Formula & Symmetry & System & Functional & Remark & Result \\
\hline
HfO2 with the monoclinic P21/c structure and 6.25% cationic substitution by Ce & - & in-plane lattice fixed to the polar phase's (111) plane at +1% biaxial strain, most stable orientation of this phase, one Hf30Ce2O64 special quasirandom structure & r²SCAN & not checked against measurements; the monoclinic phase is strongly distorted & energy referenced to the polar Pca21 film 28.3 meV per formula unit \\
a free-standing (110) film of 8 cation layers cut from monoclinic (P21/c) HfO2 & - & at -1.5% biaxial strain, bare & one-shot HSE06 on r²SCAN+rVV10 orbitals and geometries & not checked against measurements; the k-mesh can miss a band edge & ionisation energy I (mean of top and bottom faces) 6.77 eV; average electron affinity (EA) of the top and bottom surfaces 1.48 eV; computed band gap (counting any surface states) 5.29 eV \\
the gas-phase ion-pair formation e⁻ + HfCl3(OCH2CF3) → HfCl3⁺ + OCH2CF3⁻ + e⁻ & - & - & r²SCAN-D4//ωB97X-D3(BJ) & not checked against measurements & thermochemical threshold at 0 K 10.62 eV \\
bare Si(001)(2×1) in a four-dimer periodic model & - & reaction GeH4(g) → GeH3* + H* (dissociative adsorption) at the two atoms of one dimer (bare Si and bare Si), slab model with a 1.18 nm² lateral cell & RPBE//r²SCAN+rVV10 & r2SCAN+rVV10 missed its lab check on barriers & activation energy from the adsorbed state 0.21 eV; E_TS relative to separated reactants 0.30 eV; activation energy of the reverse reaction 2.08 eV; overall reaction barrier, maximum energy rise from any state to a subsequent state 0.30 eV \\
gaseous Cd(OH)2⁺ & - & doublet, cation of: dihydroxocadmium & ωB97X-D3(BJ) & - & ZPE correction 0.636 eV; min. harmonic vib. freq. 96 cm-1; highest vibrational frequency in the harmonic approximation 3847 cm-1 \\
metal–ligand bond cleavage on Ru(0001) (Ru(cyclo[CCHCHCHCHCH])(chd)* → Ru(chd)* + cyclo[CCHCHCHCHCH]*) & - & chd: 1,3-cyclohexadiene & rev-vdW-DF2 & this method missed its lab check & E_a from the adsorbed reactant 0.53 eV \\
low-cristobalite SiO2(101) (single-silanol coverage: 4.9 nm⁻²) & - & band of the O-H stretch of OH bonded to Si (2 modes per cell) at the reacting site before the step O-H* + SiH2I2 → O-SiH2I* + HI, computational cell 1.6 nm² in area & PBEsol & - & average length of the stretching bonds 0.979 Å \\
amorphous indium gallium zinc oxide with an atomic ratio of In:Ga:Zn = 2:1:2 & - & Zn atom (bonded to 4 O at 1.90 to 2.10 Å), quenched, defect-free, sample ID 3 & r²SCAN & such values missed their lab check; a learned potential made the glass & ⁶⁷Zn quadrupolar coupling constant C_Q -23.8 MHz; asymmetry parameter η of the electric field gradient tensor 0.46 \\
Mo at the Σ5 (310)[001] symmetric tilt grain boundary in fcc Cu & - & on Cu sites, solute coverage 4.95 atoms/nm² & LDA + Landauer transport & the same calculation in r2SCAN missed its lab check on pure metals' clean boundaries; what a magnetic solute adds depends strongly on the functional; the functionals differ on the solute's moment; may not be converged; its magnetic state is unsure & RA_doped − RA_clean 0.741 fΩ m²; Sharvin-corrected specific resistance 0.889 fΩ m²; average reflection probability R 50.5 %; area-normalised Landauer conductance, G/A 0.5683 ×10¹⁵ S/m² \\
interstitial H in non-crystalline InGaZnO4 & - & simulation cell of 168 atoms, sample ID 8 & DD-PBE0 & a learned potential made the glass; not checked against measurements & E_CBM − ε(+1/-1) for the lowest-energy site at each q (hydride only at q = -1) -0.50 eV; energy separation E_C − E_T for the +1/-1 transition between the lowest-energy sites of the two charge states -0.27 eV \\
non-crystalline TiO2 with 4.1 surface OH groups per square nanometer & - & tricarbonyl(cycloheptatriene)molybdenum adsorbed, 1.46 nm² slab cell, gas phase at 10 Pa & transition-state theory on r²SCAN+rVV10 & not checked against measurements; one patch of a glass that a learned potential made & log10(θ) at adsorption-desorption equilibrium for the intact molecule, 250 °C, reactions ignored -4.7 \\
amorphous indium-zinc oxide (1:5 In:Zn) & - & In atom (neighbours O at 2.09, 2.10, 2.14, 2.20 and 2.57 Å; nearest metal Zn at 2.95 Å; 2.24 Å from the defect) at an O vacancy (charge +1; the missing O was bonded to 3 In; nearest metals In at 2.0 Å, In at 2.0 Å, In at 2.2 Å, Zn at 3.2 Å and Zn at 3.2 Å) & HSE06 on r²SCAN geometries & not checked against measurements; a learned potential made the glass; it may ionize in a larger cell; this method's Ga and In couplings were 30 to 70% too small in two measured radicals; the isotropic part lacks core polarization; this form is never the stable one in HSE06 & ¹¹⁵In isotropic hyperfine coupling constant 478 MHz; smallest-magnitude eigenvalue of the In-115 hyperfine matrix 444 MHz; intermediate-magnitude principal value of the ¹¹⁵In hyperfine tensor 450 MHz; principal ¹¹⁵In hyperfine coupling constant of greatest magnitude 540 MHz \\
reaction of Si(OH)3(OSiF(OH)2) with NH2OH in water to yield SiF(OH)2(ONH2) and Si(OH)4 & - & non-ionized species at 1 mol·L⁻¹ in pure water, solvent not modeled explicitly & ωB97M-V/SMD//B3LYP-D4 & checked against only a few measurements & ΔG at 25 °C 17.3 kJ mol⁻¹; electronic energy difference ΔE_el (products minus reactants) 21.6 kJ mol⁻¹ \\
cubic BN & - & substitutional arsenic impurity at the nitrogen site, neutral charge state, defect density 1×10²⁰ cm⁻³ & PBEsol (partly with r²SCAN force constants) + T-matrix and Boltzmann transport & the same calculation in r2SCAN missed its lab check & mode-averaged phonon-defect scattering rate at 3 THz with only the interatomic force constants (IFCs) perturbed 0.027 ns⁻¹; mode-averaged phonon-defect scattering rate at 4 THz with only the interatomic force constants (IFCs) perturbed 0.087 ns⁻¹; mode-averaged phonon-defect scattering rate at 6 THz with only the interatomic force constants (IFCs) perturbed 0.51 ns⁻¹; mode-averaged phonon-defect scattering rate at 8 THz with only the interatomic force constants (IFCs) perturbed 1.9 ns⁻¹; mode-averaged phonon-defect scattering rate at 12 THz with only the interatomic force constants (IFCs) perturbed 15 ns⁻¹; mode-averaged phonon-defect scattering rate at 16 THz with only the interatomic force constants (IFCs) perturbed 69 ns⁻¹ \\
α-Zr & P63/mmc & r2SCAN structure & HSE06 & - & average carrier speed at the Fermi level 5.81 ×10⁵ m/s \\
elementary step *BN → *B + *N on the Si-terminated tetragonal WSi2(112) surface & - & - & RPBE//rev-vdW-DF2 & the surface itself rearranges & E_a from the adsorbed reactant 1.35 eV \\
CCHC(O)CHCC adsorbed on the Rh(211) surface & - & - & rev-vdW-DF2 & - & minimum adsorbate–surface C–Rh distance 1.99 Å; longest C–C bond in the adsorbed species 1.50 Å; length of the longest C-H bond within the adsorbed species 1.10 Å; d_C–O of the adsorbed species 1.23 Å \\
one N atom replacing one O atom in amorphous Ga-Zn oxide (Ga:Zn atomic ratio 5:1) & - & O site, d(Ga–O) = 1.81, 1.87, 1.96 Å in the defect-free cell & HSE06 & a learned potential made the glass; not checked against measurements, and a related check on crystals missed; one site in one model & ΔE_rxn of O vacancy filling (½N2 reference, charge 0 → -1, E_F = E_C, negative when favored) -0.30 eV; ΔE_rxn of O vacancy filling (½N2 reference, charge +2 → -1, E_F = E_C, negative when favored) -2.00 eV \\
SiGe (F-43m) with Al on 6.25% of the Si sites (1.5×10²¹ cm⁻³) & - & ordered alloy, periodic array of neutral dopants, at the undoped r2SCAN lattice, no spin-orbit coupling & HSE06 on r²SCAN geometries & this method missed its lab check & conductivity effective mass of the undoped host with the same number of holes in the rigid-band model 0.349 m_e; bare plasma energy for the same number of holes in the rigid bands of the undoped host 2.41 eV \\
clean NiAl(110) slab & - & surface Al atom (bonded to 6 Ni and 2 Al, and to N of the adsorbate; 0.2 Å above the adsorbate-free surface's top heavy atom) beside intact adsorbed tBuNH2, coverage 1.08 × 10¹⁴ cm⁻² & PBEsol ΔSCF on r²SCAN+rVV10 geometries & its lab check passed, but had no case like this & Al 2p3/2 binding energy shift relative to the substrate peak 0.37 eV \\
clean (2×2)-reconstructed InN(0001) with indium adatoms & - & neutral O atom on N's site, slab model with a 1.30 nm² lateral cell & r²SCAN+rVV10 & the polar slab has an unscreened field & mean O–host bond distance with O in the 2nd atomic layer 2.29 Å; mean length of the O atom's bonds to the host (in the fourth atomic layer) 2.22 Å; mean bond length ⟨d(O–host)⟩ for O at a site in the 6th atomic layer 2.22 Å \\
bond scission of adsorbed Mo(OH)Cl3 that gives MoOCl3* and H* on molybdenum (110) & - & - & optB88-vdW//rev-vdW-DF2 & this method puts whole depositions too far uphill & reaction energy with each species adsorbed separately -0.78 eV \\
reaction Al(N(CH3)2)2(EtCp)* → Al(N(CH3)2)(EtCp)* + N(CH3)2* on Al-terminated RuAl(100) & - & - & rev-vdW-DF2 & this method missed its lab check & E_a from the adsorbed reactant 0.91 eV; transition-state energy referenced to the vapor-phase reactant -2.38 eV \\
[TiO2Cl(OH)]²⁻ in aqueous solution & - & tetrahedral, spin multiplicity 1 & ωB97M-V/SMD//B3LYP-D4 with no outer waters & - & IAO-derived charge on the titanium atom 1.21 e; IAO charge on the Cl ligand -0.63 e; partial charge on the hydroxide ligand from intrinsic atomic orbital analysis -0.56 e; average IAO charge per oxo ligand -1.01 e; partial charge on the most positive H atom from intrinsic atomic orbital analysis 0.384 e \\
SiH3N(C(CH3)(NCH(CH3)2))(CH(CH3)2)* decomposition to SiH3* and iPr-amd* on NiSi(111) with Ni/Si termination & - & iPr-amd: N,N'-diisopropylacetamidinate & rev-vdW-DF2 & - & TS N···Si distance (bond cleavage) 2.31 Å; modulus of the imaginary harmonic frequency of the transition structure on a rigid slab 157 cm-1; q_Bader(ads) at the TS -0.62 e; zero-point energy correction to the forward activation energy -0.08 eV \\
Ga-doped rutile TiO2 with 2 Ga replacing Ti and 1 O vacancy per 8 formula units & - & lowest-energy arrangement considered, -2% biaxial epitaxial strain, (001) film, space group Cm, No. 8 & r²SCAN+rVV10 & not checked against measurements & oxygen character of the valence-band-edge states 0.99; proportion of the conduction band edge derived from titanium states 0.86; proportion of the conduction band edge derived from oxygen states 0.08; proportion of the conduction band edge derived from gallium states 0.06 \\
single gas-phase pair of neutral O and Rb atoms & - & head-on impact, CM-frame energies, lowest electronic state obtained & scalar-relativistic PBE0 & not checked against measurements & turning-point distance for a collision energy of 1000 eV 0.4239 Å; turning-point distance for a collision energy of 3000 eV 0.2746 Å \\
β-Ga2O3 & C2/m & Ca on Ga's site, octahedral Ga site, charge -1, no free-carrier scattering, averaged over directions & HSE06 (partly with r²SCAN force constants) + T-matrix and Boltzmann transport & the same calculation in r2SCAN missed its lab check on dopants that give free carriers; the defect's scattering is probably a little low & critical defect concentration for a 10% drop in κ_L at 300 K 1.2e+20 cm^-3 \\
4H-SiC & - & interstitial silver, net magnetization 1 μB (q = 0), 0 μB (q = -1), metastable geometry for q = -1 & r²SCAN + one-dimensional multiphonon theory with HSE06 coupling & one charge is never the lowest (negative U); such values missed their lab check badly, and real capture can be far faster & electron capture cross-section σ_n at 300 K via direct multiphonon emission, defect charge q = 0 before capture 1.1e-14 cm² \\
gas-phase formation of Zr(C2H5)Cl3 and Al(C2H5)2Cl from ZrCl4 and Al(C2H5)3 via ligand exchange & - & - & collision-limit rate theory on CCSD(T)//ωB97X-D3(BJ) & not checked against measurements; no saddle was found, and the real rate may be far lower & log10 of an upper bound on the high-pressure-limit rate coefficient in cm³ molecule⁻¹ s⁻¹ at 100 °C -9.7; log10 of an upper bound on the high-pressure-limit rate coefficient in cm³ molecule⁻¹ s⁻¹ at 200 °C -9.6; log10 of an upper bound on the high-pressure-limit rate coefficient in cm³ molecule⁻¹ s⁻¹ at 300 °C -9.5; log10 of an upper bound on the high-pressure-limit rate coefficient in cm³ molecule⁻¹ s⁻¹ at 400 °C -9.5 \\
adsorbate-free W(110) surface & - & ordered monolayer of the phosphonic acid C12H11O3P (R-PO(OH)2 → RPO3H* + ½ H2, R = biphenyl-4-yl) & rev-vdW-DF2 & this kind of calculation missed its lab check & molecular areal density of lowest energy per molecule (candidates 3.54, 4.04 and 4.72) 4.72 molecules/nm² \\
gaseous CFCl2 & - & name: dichlorofluoromethyl radical & ωB97M-V//ωB97X-D3(BJ) & - & C(2p) character of the hole left by vertical ionisation 42 %; Cl(3p) character of the hole left by vertical ionisation 34 %; F(2p) character of the hole left by vertical ionisation 9 %; C(2s) character of the hole left by vertical ionisation 9 %; fraction of the vertically ionized orbital outside the occupied free-atom shells 5 %; √⟨r²⟩ of the orbital emptied upon vertical ionization 1.6 Å \\